| Crystal | Symmetry | System | Method | Result |
|---|---|---|---|---|
| ZnAu2Sc2Ag3 | P-4m2 | - | r2SCAN meta-GGA | ρ 10.22 g/cm3; avg. NN distance rNN 2.873 angstrom; unit-cell edge length a 4.251 angstrom; c 7.843 angstrom; ⟨dNN⟩ (Ag site, 14-fold coordination) 3.076 angstrom |
| LaAs2O4Br | P4/mmm | - | HSE06 hybrid DFT | ρ 5.801 g/cm3; avg. NN distance rNN 2.256 angstrom; unit-cell edge length a 3.707 angstrom; c 9.013 angstrom; ⟨dNN⟩ (As site, 4-fold coordination) 2.047 angstrom |
| Sn2AuCu2 | P3m1 | - | r2SCAN meta-GGA | ρ 10.04 g/cm3; avg. NN distance rNN 2.628 angstrom; unit-cell edge length a 4.467 angstrom; c 5.372 angstrom; ⟨dNN⟩ (Cu site, 11-fold coordination) 2.810 angstrom |
| BiIn3O7 | Cmcm | - | r2SCAN meta-GGA | ρ 7.875 g/cm3; avg. NN distance rNN 2.126 angstrom; unit-cell edge length a 7.297 angstrom; b 10.35 angstrom; c 7.429 angstrom; mean In–neighbor distance (7 nearest neighbors) 2.301 angstrom |
| NbW | Fd-3m | -3% uniaxial strain along [001] | r2SCAN meta-GGA | ρ 13.88 g/cm3; avg. NN distance rNN 2.782 angstrom; minimum first-shell coordination distance d_min of W 2.782 angstrom; maximum first-shell bond length around tungsten 2.782 angstrom; ⟨ε⊥⟩ 0.955 % |
| Pt2V | Cmcm | - | r2SCAN meta-GGA | ρ 16.87 g/cm3; avg. NN distance rNN 2.668 angstrom; unit-cell edge length a 8.244 angstrom; b 4.727 angstrom; c 4.457 angstrom; ⟨dNN⟩ (V site, 10-fold coordination) 2.711 angstrom |
| Cs2SI4 | I4/mmm | - | HSE06 hybrid DFT | ρ 3.583 g/cm3; avg. NN distance rNN 3.071 angstrom; unit-cell edge length a 8.451 angstrom; c 10.45 angstrom; ⟨dNN⟩ (S site, 4-fold coordination) 2.707 angstrom |
| Zn2Cd2Mg2Te5Se | Pm | - | r2SCAN meta-GGA | ρ 4.964 g/cm3; avg. NN distance rNN 2.671 angstrom; unit-cell edge length a 7.695 angstrom; b 4.444 angstrom; c 11.26 angstrom; β (conventional cell) 103.1 ° |
| ordered Sn0.75Ge0.25O2 | Immm | - | r2SCAN meta-GGA | ρ 6.767 g/cm3; avg. NN distance rNN 1.962 angstrom; unit-cell edge length a 6.238 angstrom; b 6.609 angstrom; c 6.627 angstrom; mean Ge–neighbor distance (6 nearest neighbors) 1.928 angstrom |
| In3HfN4 | Pm-3m | +0.8% (110) biaxial strain | r2SCAN meta-GGA | ρ 9.339 g/cm3; avg. NN distance rNN 2.337 angstrom; minimum first-shell coordination distance d_min of In 2.337 angstrom; maximum first-shell bond length around indium 2.356 angstrom; strain perpendicular to the (110) plane -0.784 % |
| LuIn2GaN4 | P3m1 | - | r2SCAN meta-GGA | ρ 7.437 g/cm3; avg. NN distance rNN 2.085 angstrom; unit-cell edge length a 3.487 angstrom; c 11.24 angstrom; ⟨dNN⟩ (Lu site, 4-fold coordination) 2.162 angstrom |
| Ga3B3As4Sb2 | P3m1 | - | r2SCAN meta-GGA | ρ 5.480 g/cm3; avg. NN distance rNN 2.283 angstrom; unit-cell edge length a 3.806 angstrom; c 18.95 angstrom; ⟨dNN⟩ (Ga site, 4-fold coordination) 2.424 angstrom |
| Sc2CsRbSe4 | P-6m2 | - | r2SCAN meta-GGA | ρ 4.565 g/cm3; avg. NN distance rNN 2.930 angstrom; unit-cell edge length a 4.029 angstrom; c 16.15 angstrom; ⟨dNN⟩ (Se site, 3-fold coordination) 2.751 angstrom |
| H3OI | R3m | - | HSE06+D3 | ρ 2.791 g/cm3; avg. NN distance rNN 1.269 angstrom; unit-cell edge length a 5.327 angstrom; ⟨dNN⟩ (I site, 3-fold coordination) 2.308 angstrom |
| Ga3CdSc2 | P3m1 | - | r2SCAN meta-GGA | ρ 6.085 g/cm3; avg. NN distance rNN 2.698 angstrom; unit-cell edge length a 4.416 angstrom; c 6.650 angstrom; ⟨dNN⟩ (Cd site, 10-fold coordination) 2.908 angstrom |
| Ga2MgS2Te2 | C2 | - | r2SCAN meta-GGA | ρ 4.201 g/cm3; avg. NN distance rNN 2.419 angstrom; unit-cell edge length a 8.189 angstrom; b 10.83 angstrom; c 5.792 angstrom; β (conventional cell) 132.0 ° |